carbon atom replacing selenium in a free-standing 1T-ZrSe₂ monolayer; hybrid DFT (HSE06) (remark: depends on the cell's size; one charge is never the lowest in HSE06 (negative U); such values missed their lab check); ε(+1/0) − E_v: 0.10 eV; E_c − ε(+1/0): 1.10 eV; Fermi-level position of the +1/0 charge-state transition, with the vacuum level as zero: -6.08 eV; ε(0/−1) − E_v: 0.62 eV; E_c − ε(0/−1): 0.59 eV; Fermi-level position of the 0/-1 charge-state transition, with the vacuum level as zero: -5.56 eV
elemental silicon, Feᵢ–Al_Si complex, lowest-energy structure taken separately for each charge; DFT (r2SCAN) (remark: one charge would lose its carrier to a band); ε(+1/0) − E_v: -0.01 eV; dε(+1/0)/dP, referenced to the VBM: -10 meV/GPa; ∂(E_CBM − ε(+1/0))/∂P: -8 meV/GPa
bixbyite indium sesquioxide (Ia3̄), Hᵢ–Va_O complex, total spin moment of 0 μB in the +3 charge state and 1 μB in the +2 charge state; hybrid DFT (HSE06) (remark: one charge is never the lowest (negative U); the pair isn't bound at some charges); ε(+3/+2) − E_v: 2.27 eV; E_c − ε(+3/+2): 0.34 eV
gallium(III) phosphide, Siᵢ; hybrid DFT (HSE06) (remark: a lower state may be missing; the guest may have taken a host atom's site; this method missed its lab check); ε(+2/0) − E_v: 1.21 eV; E_c − ε(+2/0): 1.05 eV
zinc(II) oxide, Hᵢ–Va_O complex, M_tot = 0 μ_B at q = +3, M_tot = 1 μ_B at q = +2, metastable state at q = +3; DD-r2SCAN (remark: one charge is never the lowest (negative U); the pair isn't bound at some charges); ε(+3/+2) − E_v: 1.74 eV; E_c − ε(+3/+2): 1.61 eV
corundum (aluminium oxide), P_O; r2SCAN with HSE06 band edges (remark: an unsure finite-size correction; the carriers may be the host's own; a charge may not be stable; the host's gap may be too narrow; this method missed its lab check); ε(+7/+5) − E_v: 0.63 eV; E_c − ε(+7/+5): 7.48 eV
zinc-blende GeSi, Pt_Ge; r2SCAN with HSE06 band edges (remark: spin-orbit coupling matters here, and is left out; less sure for a partly filled d or f shell); ε(+1/0) − E_v: 0.21 eV; E_c − ε(+1/0): 0.88 eV; ε(0/−1) − E_v: 0.69 eV; E_c − ε(0/−1): 0.40 eV
2H-molybdenum(IV) sulfide, Va_Mo, total spin moment of 0 μB in the 0 charge state and 1 μB in the -1 charge state; DD-r2SCAN (remark: the spin is unsure; may be a broken-symmetry spin state); ε(0/−1) − E_v: 0.17 eV; E_c − ε(0/−1): 1.19 eV
In_Te defect in a free-standing 2H-MoTe₂ monolayer; r2SCAN+rVV10 (remark: such values missed their lab check); ε(+1/0) − E_v: -0.02 eV; E_c − ε(+1/0): 1.19 eV; Fermi-level position of the +1/0 charge-state transition, with the vacuum level as zero: -5.09 eV; ε(0/−1) − E_v: 0.79 eV; E_c − ε(0/−1): 0.38 eV; Fermi-level position of the 0/-1 charge-state transition, with the vacuum level as zero: -4.29 eV
bixbyite dysprosium(III) oxide, Sb_Dy, site 8a, first coordination shell 6 × O, average site–O distance 2.28 Å; r2SCAN with HSE06 band edges (remark: the host's gap may be too narrow; 4f levels left out); ε(+2/0) − E_v: 3.16 eV; E_c − ε(+2/0): 2.29 eV; ε(0/−2) − E_v: 4.58 eV; E_c − ε(0/−2): 0.87 eV
free-standing 2H-WSe₂ monolayer with an Mn interstitial inside the layer; dielectric-dependent range-separated hybrid r2SCAN (remark: the same atoms are lower as another defect; such values missed their lab check); ε(+1/0) − E_v: 0.88 eV; E_c − ε(+1/0): 1.69 eV; Fermi-level position of the +1/0 charge-state transition, with the vacuum level as zero: -4.88 eV; ε(0/−1) − E_v: 2.02 eV; E_c − ε(0/−1): 0.55 eV; Fermi-level position of the 0/-1 charge-state transition, with the vacuum level as zero: -3.74 eV
zinc-blende AlP (F-43m), interstitial Ru; hybrid DFT (HSE06) (remark: a lower state may be missing; less sure for a partly filled d or f shell; this method missed its lab check); ε(+2/+1) − E_v: 0.80 eV; E_c − ε(+2/+1): 1.48 eV; ε(+1/0) − E_v: 1.40 eV; E_c − ε(+1/0): 0.88 eV